First-principles data

formula	symmetry	method	remark	mixing enthalpy with respect to Pnnm Mg2C3 and Pnnm Ca2C3 [meV/atom]
calcium magnesium carbide (CaMgC3)	Pmn2_1	vdW-DF-cx	doubtful: it includes the strain energy of another functional's geometry	10.08
calcium magnesium carbide (Ca3MgC6)	Pm	vdW-DF-cx	doubtful: it includes the strain energy of another functional's geometry	9.280